CMo$_{2}$ (Pbcn), Fe diffusion by exchange with a vacancy, on Mo's site, paired with a vacancy of Mo, axes a < c < b | RPBE on r2SCAN geometries | Fe magnetic moment in the lowest-energy configuration: 1.93 μB
AlNTi$_{2}$ (P6$_{3}$/mmc), Fe$_{i}$ migration | RPBE on r2SCAN geometries | magnetic moment of Fe at the transition state: 1.64 μB